monoclinic hafnium oxide [P21/c], ruthenium replacing hafnium, M_tot = 2 μ_B at q = +2, M_tot = 3 μ_B at q = +1; DFT-r2SCAN (remark: a lower electronic state was found; from an extrapolated curve; such values missed their lab check); relaxation energy in charge state +2, from the equilibrium geometry of charge state +1 1.08 eV; Huang–Rhys factor for lattice relaxation after the charge-state change +1 → +2, evaluated in charge state +2 31
o-Hf0.5Zr0.5O2 layer with TiN(111) contacts on both sides and a surplus of 5.6 O atoms per nm², Hf atom (bonded to 1 H at 1.95 Å and 5 O at 2.04 to 2.17 Å; bonded to the added H; 3.0 Å into the orthorhombic Hf0.5Zr0.5O2 from the electrode's outer plane that the polarization points towards) at interstitial H (2.5 Å into the orthorhombic Hf0.5Zr0.5O2 from the electrode's outer plane that the polarization points towards) in a stack; LAK ΔSCF on r2SCAN geometries (remark: atoms' shifts narrowly missed their lab check; one small model of the interface; the oxide has a head-to-head domain wall; a final state screened by an electron from the metal, up to 1 eV under the poorly screened one; the oxide's binding energies are probably too high); shift in Hf 4f core-electron binding energy (CEBE) on going from HfF4 gas (vacuum-level zero) to the solid (Fermi-level zero) -8.40 eV
formation of [In(C3H4N2)(H2O)5]³⁺ from [In(H2O)6]³⁺ and C3H4N2 in water with loss of H2O, ligand, in any protonation state: imidazole; PBE0-D3(BJ)/SMD//B3LYP-D4 with no outer waters (remark: the same calculation in ωB97M-V/SMD missed its lab check; the method's mean absolute error on like measurements is 8.8 log units); base-10 logarithm of the binding constant K at 25 °C 7.2
B-doped Ge (Fd-3m, 6.8×10²⁰ cm⁻³, 1.56 at.% substitutional B), periodically doped with neutral impurities, r2SCAN cell parameters from before doping, excluding SOC, CB edge read at the L point; TASK on r2SCAN geometries (remark: the same calculation in HSE06 missed its lab check); blue shift of the absorption edge 0.627 eV; hole optical effective mass 0.270 m₀; Drude plasma frequency 1.87 eV
an O vacancy in amorphous In-Ga oxide (In:Ga = 2:1), 180-atom sample no. 7; DD-PBE0 (remark: a learned potential made the glass; not checked against measurements; corrected for the glass's own relaxation); macroscopic migration barrier, highest saddle on the easiest long-range path minus deepest-site energy, q = +2 1.44 eV
HfO2:(Al,Nb) in the polar Pca2₁ phase, on 6.25% and 6.25% of cation sites respectively, fully relaxed, one Hf28Al2Nb2O64 SQS, lowest unconstrained polarization switching pathway found for 32 f.u.; DFT (LDA) (remark: not checked against measurements); activation barrier for ferroelectric switching 40.3 meV per formula unit
O_i defect in amorphous Ga-Zn oxide, cation ratio Ga:Zn = 1:5, charge 0, as a peroxide ion, with O bonded to Zn at 2.03 Å, Zn at 2.04 Å, Zn at 2.06 Å, and O bonded to Zn at 1.93 Å, Zn at 2.10 Å; DFT-r2SCAN (remark: a learned potential made the glass); interatomic distance in the O–O bond 1.494 Å; highest local vibrational mode frequency of the defect (harmonic, frozen host) 833 cm⁻¹; mean Bader atomic charge QB of the specified O atoms -0.70 e
gas-phase dissociative electron attachment e⁻ + 4-NCC6H4NH2 → C7H4N (SMILES N#Cc1cc[c]cc1) + NH2⁻, parent molecule: 4-aminobenzonitrile; ωB97M-V//ωB97X-D3(BJ) (remark: not checked against measurements); thermodynamic threshold energy at 0 K 3.92 eV
layered hexagonal AlN co-doped with 16.7 cat% Ca and 16.7 cat% Si, held flat, zero stress, one Al32Ca8Si8N48 special quasirandom structure (SQS); DFT-PBEsol (remark: not checked against measurements); lattice parameter a 3.380 Å; lattice constant c 4.270 Å
beta-silicon nitride, oxygen in an interstitial position adjacent to aluminum replacing silicon, charge +1, spin 1, about C1 symmetry, nucleus: Si with 4 N at 1.71 to 1.77 Å, 1.77 Å from the atom with the most spin; DFT-HSE06 (remark: the isotropic part lacks core polarization); isotropic hyperfine interaction with the ²⁹Si nucleus 11.5 MHz; b(²⁹Si) (A∥ = a + 2b) -0.04 MHz
cleavage of the Si-N bond in SiF3-N(SiH3)2 (Si3N4 cluster model) by aqueous HF in the presence of H3PO4, associative mechanism, 3 additional explicit waters, preformed etchant complex at 1 mol/L; PBE0-D3(BJ)/SMD//B3LYP-D4 (remark: this method missed its lab check); ΔG(separated reactants → reactant complex) at 25 °C 33.3 kJ mol⁻¹; ΔG at 25 °C from the separated reactants to the first transition state (Si–F bond formation with hydrogen transfer) 36.3 kJ mol⁻¹; free energy of intermediate 1 (adduct) at 25 °C with respect to the separated reactants 12.3 kJ mol⁻¹; ΔG(TS2, 2 H transfers) vs. separated reactants at 25 °C 25.9 kJ mol⁻¹; Gibbs free energy change from the separated reactants to the second intermediate, an adduct, at 25 °C 9.5 kJ mol⁻¹; G(TS3, Si-O forming) − G(separated reactants) at 25 °C 21.5 kJ mol⁻¹
bare Mo(110), Cl atom (bonded to Ta, and to 2 Mo of the surface; one of 2 alike) of intact adsorbed TaCl5, coverage 0.89 per nm²; RPBE ΔSCF on r2SCAN+rVV10 geometries (remark: not checked against measurements; at best metastable, as a reacted form is lower); Cl 2p3/2 BE shift (adsorbate-free surface's work function added, ref. Ta-bound Cl in TaCl5 gas, 2.27 Å from its non-H neighbor) -2.49 eV
single tantalum atom adsorbed on the Si/Ta-terminated (110) face of Ta2Si in the CuAl2 structure, without reconstruction, thermodynamically most stable termination; DFT-r2SCAN (remark: this method missed its lab check on pure metals' adatoms; its lowest form is Ta on Si's site plus Si adatom; this ideal face wouldn't be stable in equilibrium); barrier height for migration along the [001] direction 2.19 eV; sum of formation and migration energies for diffusion along [001], stoichiometric composition at 300 °C 3.67 eV; saddle-point energy Esp for jumps parallel to [001], measured from the unreconstructed defect 1.95 eV; activation energy for migration across [001] 2.19 eV; diffusion activation energy normal to [001], including the defect formation energy, for the stoichiometric crystal at 300 °C 3.67 eV; E‡ for migration at right angles to [001], relative to the unreconstructed defect configuration 1.95 eV
the asymmetric 21.8° grain boundary (1 -5 3)/(1 -17 5) (Σ21) in fcc Ir; DFT-PBEsol (remark: not checked against measurements); GB energy 1.86 J/m^2
Tb-substituted polar orthorhombic ZrO2 with Tb on 6.25% of cation sites and 1.56% of the O sites vacant to compensate it, fully relaxed (zero stress), one Zr30Tb2O63 SQS realization, single ferroelectric domain, Voigt axes 1 ∥ long lattice vector and 3 ∥ P counted from fluorite; r2SCAN+rVV10 (remark: not checked against measurements); piezoelectric coefficient e33 -1.24 C/m²; piezoelectric coefficient e31 -0.81 C/m²; piezoelectric coefficient e32 -1.68 C/m²; piezoelectric coefficient e15 -0.04 C/m²; piezoelectric coefficient e24 0.83 C/m²
scandium-doped tetragonal ZrO2 (P42/nmc), 6.25% of cation sites, with O vacancies on 1.56% (compensating) plus 1.56% (uncompensated) of O sites, zero stress, one Zr30Sc2O62 special quasirandom structure (SQS); DFT-r2SCAN (remark: not checked against measurements); one third of the trace of the optical dielectric tensor 5.23
carbon [Fd-3m], substitutional copper, charge +1, spin 1, about C3v symmetry, nucleus: Cu with 7 C at 1.79 to 2.48 Å, part of the defect and with the most spin; DFT-HSE06 (remark: not checked against measurements); ⁶³Cu quadrupole coupling constant CQ -93.3 MHz; EFG asymmetry (Vxx − Vyy)/Vzz 0.00
clean Si(001)-2×1, reaction PH3(g) → PH2* + H* (dissociative adsorption; PH2 goes to the Si atom and H to the Sb atom) at the two atoms of one dimer (bare Si and bare Sb), 2.36 nm² cell; rev-vdW-DF2//r2SCAN+rVV10 (remark: not checked against measurements; the adsorbed state is at another site); adsorption energy of the reactant before it reacts (negative values mean binding) -1.07 eV
W(110) (clean surface), Cl atom (in Cl3Mo; bonded to Mo, and to 3 W of the surface) of the adsorbed product of the step MoCl4* → MoCl3* + Cl* (earlier: MoCl5 dissociates at its bond to Cl), adsorption density 0.88 nm⁻²; r2SCAN+rVV10 (remark: the product may have lower forms); length of the Cl–Mo bond 2.48 Å; minimum adsorbate–substrate bond length d(Cl–W) 2.62 Å; largest Cl(adsorbate)–W(surface) bond distance 2.81 Å; height h above the top non-H atom of the adsorbate-free slab 2.1 Å
the gas-phase dissociation Rh(CO)(NO)⁻ → Rh(NO)⁻ + CO; ωB97M-V//ωB97X-D3(BJ) (remark: not checked against measurements; the double hybrid and the other functionals disagree; spin-contaminated); dissociation energy at 0 K 2.07 eV
the reaction HCN* → CH* + N* on Rh(111) precovered with 2.0 CN per nm², 1.01 nm² cell; RPBE//rev-vdW-DF2 (remark: not checked against measurements); reaction energy with each species adsorbed separately -0.62 eV
amorphous SiO2 film surface with an areal OH density of 4.1/nm², reaction O-H* + Ru(acac)3 → O-Ru(acac)2* + Hacac (Ru(acac)3 = tris(acetylacetonato)ruthenium) at a full inhibitor layer of acetic acid (bound by AcOH + OH* → C2H3O2* + H2O; 3.4 per nm²), simulation cell cross-section 1.45 nm²; r2SCAN+rVV10 (remark: not checked against measurements; an unconfirmed saddle; one patch of a glass that a learned potential made; the slab has a lower form); energy of the transition state with respect to the separated reactants 1.11 eV
hydrogen interstitial (H_i) in a-In-Ga-Zn-O with In:Ga:Zn = 5:1:6; HSE06 (relaxed in HSE06) (remark: a learned potential made the glass; not checked against measurements); standard deviation among sites of the lowest single-hop oxygen-to-oxygen proton hopping barrier, charge state +1 0.27 eV
antipolar Pbca phase of ZrO2 with 6.25% Ti substitution on the cation sublattice, εxx = εyy = +1% referred to the polar phase's (001) plane, this phase's own lowest-energy orientation, one SQS realization, Zr30Ti2O64; HSE06 on r2SCAN+rVV10 geometries (remark: not checked against measurements); calculated energy band gap (counting any defect levels) 4.63 eV